Computed values

tetragonal AuB in I4/mmm, at the lattice parameters of PtB / PBEsol / resistivity times mean free path, ρλ (in the basal plane): 6.790 10⁻¹⁶ Ω m² / resistivity times mean free path, ρλ (along c): 17.96 10⁻¹⁶ Ω m²
L11 PtCu / WC / resistivity times mean free path, ρλ (in the basal plane): 6.781 10⁻¹⁶ Ω m² / resistivity times mean free path, ρλ (along c): 15.53 10⁻¹⁶ Ω m²